cubic Ga4Sb3As in P-43m
functional: HSE06 with spin-orbit coupling
reciprocal-space spacing of the Weyl points (WPs) closest to the Fermi level with the HSE06 hybrid functional: 0.00 Å⁻¹
base-10 logarithm of the electron carrier concentration per cubic centimeter at 300 K, calculated with the HSE06 hybrid functional: 16.4

tetragonal SnHg2SiAs4 in I-4
functional: HSE06 with spin-orbit coupling
reciprocal-space spacing of the Weyl points (WPs) closest to the Fermi level with the HSE06 hybrid functional: 0.00 Å⁻¹
base-10 logarithm of the electron carrier concentration per cubic centimeter at 300 K, calculated with the HSE06 hybrid functional: 17.6